Compound & System & Theory & Remark & Quadrupole coupling C_Q of ⁶⁷Zn [MHz] & Field-gradient asymmetry η \\
\hline
amorphous InGaZnO4 of low density (4.75 g/cm³) & Zn atom (bonded to 4 O; 2.51 Å from the defect) at interstitial H (charge +1; as a hydroxyl; nearest metals Zn at 2.5 Å, In at 2.6 Å, Ga at 2.6 Å, Zn at 2.6 Å and Zn at 2.8 Å) & r²SCAN & such values missed their lab check; a learned potential made the glass; includes a lasting rearrangement of the glass & -37.9 & 0.30 \\